* alpha-Al₂O₃ (R-3c, #167), N(O) defect, charge 0, spin 1/2, about C2 symmetry, nucleus: Al with 6 O at 1.85 to 2.02 Å, 4.69 Å from the atom with the most spin, mean of 2 alike: DD-PBE0 on HSE06 geometries aluminum-27 nuclear quadrupole coupling eQV_zz/h 2.66 MHz, integrated spin magnetization in the atom's Voronoi volume 0.002 electrons
* wurtzite AlN (P6₃mc, #186), P(Al) defect, charge -3, spin 1/2, about C1 symmetry, nucleus: Al with 4 N at 1.86 to 1.96 Å and 1 P at 2.43 Å, 2.43 Å from the atom with the most spin: DFT-HSE06 (remark: this charge is never the stable one) aluminum-27 nuclear quadrupole coupling eQV_zz/h -5.62 MHz, asymmetry parameter of the electric-field-gradient (EFG) tensor 0.35, integrated spin magnetization in the atom's Voronoi volume 0.080 electrons, local s-channel spin population (PAW-sphere projection) 0.004 electrons, l = 1 component of the spin population in the atom's PAW sphere 0.018 electrons, Nd↑ − Nd↓ in the atom's PAW sphere 0.014 electrons